First-principles data

| crystal | space group | theory | average volume per atom [Å3/atom] |
|---|---|---|---|
| Co2VO5 | P-1 | r²SCAN | 9.4 |
| Na3CoAl2O6 | C2/m | r²SCAN | 9.3 |
| RhVF6 | R-3 | r2SCAN+U | 12.0 |
| spinel Y2CdSe4 | - | r²SCAN | 28.8 |